First-principles data

| Formula | Symmetry | System | Functional | Real part of the refractive index at 193 nm (provided the direct gap exceeds the photon energy) | Optical birefringence at λ = 193 nm (provided ħω is below the direct bandgap) |
|---|---|---|---|---|---|
| Sc3Al5O12 | Ia-3d | gap: G0W0, wavelength: 193, thickness: 500 | r²SCAN with independent particles and G0W0's gap, at 193 nm | 2.024 | 0.000 |